DFT results

CrNbGaC (P6₃/mmc, no. 194), statistically disordered mixed crystal by r²SCAN → ΔH_f -0.31 eV/atom
Ru₀.₇₅Co₀.₂₅ (P6₃/mmc, no. 194), statistically disordered mixed crystal by r²SCAN → ΔH_f 0.12 eV/atom